DFT results

With HSE06, we obtain for interstitial carbon close to the interface of SiO2 with the (1-100) face of 4H-SiC (1.1 Å from interface 1 on the a-SiO2 side, q = +2: 1 C + 1 O neighbours, q = -2: 1 O neighbours) (remark: one site in one model; its rebonding leaves an atom further out short of a bond; this method missed its lab check) an isotropic C-13 hyperfine coupling of the atom with the most spin (charge state -1) of 349.3 MHz.